Computed values

According to PBEsol, Ti adatom/4H-SiC(0001):H (one H on each outermost Si) (not restricted to non-reactive adsorption) (remark: the same calculation in r2SCAN+rVV10 missed its lab check; it reacts with the surface, and a lower structure may well be missing) has a binding energy relative to the free atom (positive = bound) of 2.74 eV.